Simulation summary

amorphous In-Ga-Zn-O (In:Ga:Zn = 4:1:1), O atom (bonded to 2 In and 1 Ga; to 3 In and 1 Ga without the defect; 3.63 Å from the defect) at an O vacancy holding two H (charge 0; as two H on metals; the missing O was bonded to 3 In and 1 Ga; nearest metals In at 2.2 Å, In at 2.2 Å, In at 2.2 Å, Ga at 2.3 Å and In at 3.1 Å)
functional: HSE06 on r2SCAN geometries
remark: such values missed their lab check; a learned potential made the glass
quadrupole coupling C_Q of ¹⁷O: 3.11 MHz